Calculated properties

| Formula | System | Method | Remark | -2/-3 trap level above the valence band edge of 4H-SiC [eV] |
|---|---|---|---|---|
| Si vacancy near the interface of a SiO2 layer on 4H-SiC(1-100) | 1.1 Å into the 4H-SiC from interface 2, at a site bonded to 3 C + 1 O | DFT-r2SCAN | one site in one model; includes a wider rearrangement of the stack; its rebonding leaves an atom further out short of a bond; not converged with the cell's size; a broken-symmetry spin state; the same calculation in HSE06 missed its lab check | 2.49 |